{"formula": "Au6In3Sb2(010) slab", "sg": "P21/c", "case": "t_film = 11.3 Å", "xc": "r²SCAN", "work function [eV]": 4.41}
{"formula": "Ge5Si7", "sg": "Pmm2", "xc": "HSE", "energy of formation [eV/atom]": 0.02}
{"formula": "Mg5Pd4Sn", "sg": "P4/mmm", "case": "Al substituting for Mg (site 3 of 3), 1 in 20", "xc": "r²SCAN", "lattice constant a [Å]": 3.126, "lattice constant c [Å]": 17.68, "mean distance from the doped site to its 4 nearest neighbours [Å]": 2.521, "change in volume per atom [%]": -0.102}
{"formula": "Mg2CoBr6", "sg": "P-31m", "xc": "rev-vdW-DF2", "remark": "doubtful: the gap is so narrow that the bands may be inverted", "mean electron mass [m_e]": 3.40}
{"formula": "KInTe2", "sg": "I4/mcm", "case": "Te_In⁰ defect, 32-atom supercell", "xc": "HSE12", "net spin moment of the cell [μB]": 1, "largest spin moment on one atom [μB]": 0.314}
{"formula": "Ag4TiTe4", "sg": "I-42m", "xc": "HSE", "theoretical widest gap near the Fermi level [eV]": 1.580, "theoretical gap between filled and empty levels [eV]": 1.580}
{"formula": "BaSbAsO6", "sg": "P312", "xc": "r²SCAN", "theoretical band gap [eV]": 3.90}
{"formula": "NiSe", "sg": "R-3m", "xc": "r²SCAN", "density of states within about 0.2 eV of the Fermi level [states/eV per atom]": 0.724, "mean Fermi velocity [10⁵ m/s]": 4.252}
{"formula": "HfTiSi", "case": "(101) film, about 10 Å thick (on the ordered crystal's own axes)", "xc": "r²SCAN", "work function [eV]": 3.18}
{"formula": "PdNiSn2(11-20) slab", "sg": "P-3m1", "case": "t_film = 8.0 Å", "xc": "HSE12s", "density of states within about 0.2 eV of the Fermi level [states/eV per atom]": 0.504}
{"formula": "Y3Pd2Mg", "sg": "P4/mmm", "xc": "GGA-PBEsol", "density of states within about 0.4 eV of the Fermi level [states/eV per atom]": 0.779, "shear modulus (Hill average) [GPa]": 25.00, "Young's modulus (Hill average) [GPa]": 66.38, "elastic constant C11 [GPa]": 111.1, "elastic constant C12 [GPa]": 60.66, "elastic constant C13 [GPa]": 54.09}
{"formula": "PaCl4", "sg": "I41/amd", "xc": "PBEsol+SOC", "remark": "doubtful", "net moment [μB/atom]": 0.10}
{"formula": "Ta3MoSi2(110) slab", "sg": "Fmm2", "case": "t_film = 4.3 Å", "xc": "vdW-DF3-opt2", "remark": "doubtful", "work function [eV]": 4.23}
{"formula": "ZnInF6", "sg": "R-3", "xc": "r²SCAN", "lattice constant a [Å]": 5.166, "lattice constant c [Å]": 13.89, "density [g/cm³]": 4.566, "mean distance to the nearest neighbour [Å]": 1.948, "shortest distance between two atoms [Å]": 1.931}
{"formula": "MoGeO4(110) slab", "sg": "I41md", "case": "t_film = 6.8 Å", "xc": "DFT-LDA", "ionization energy [eV]": 5.80}
{"formula": "PtAu3", "sg": "I4/mmm", "xc": "BEEF-vdW", "theoretical band gap [eV]": 0.00}